First-principles data

Co₂₄Pt₅ (I4/m, no. 87), gap: HSE06, wavelength: 193, period: 100, width: 30, height: 150 by r2SCAN, with independent particles => film's refractive index n at 193 nm 1.27, film's extinction coefficient k at 193 nm 1.75
BaGeTeO6 (P312) by r2SCAN+U with the gap of HSE06, with independent particles => film's extinction coefficient k at 193 nm 0.42, film's refractive index n at 193 nm 2.17